DFT results

When the neutral V$_{N}$ defect (site 2 of 8) in Ge$_3$Si$_3$N$_8$ (Cc, No. 9) (28-atom cell) is calculated with PBE, the total spin moment m$_s$ of the cell is 1 μB and the largest local magnetic moment (spin contribution) is 0.081 μB. We ran LDA on the neutral Co$_{Al}$ defect in CuCoAl$_2$ (P4/mmm, No. 123) (32-atom cell) (remark: doubtful) and found that its total spin moment m$_s$ of the cell is 1.619 μB. When the Sn$_{In}$ defect (4-fold site) in In$_2$CS (P3m1, No. 156) (under +1% of biaxial strain in the (0001) plane (on the ordered crystal's own axes), 25% Sn) is calculated with PBEsol (remark: doubtful), the total spin moment m$_s$ of the cell is 0.282 μB and the largest local magnetic moment (spin contribution) is 0.068 μB. When the O$_{Br}$ defect in Sr$_2$BN$_2$Br (R$\bar{3}$m, No. 166) (1 in 4) is calculated with PBEsol, the total spin moment m$_s$ of the cell is 1 μB and the largest local magnetic moment (spin contribution) is 0.221 μB.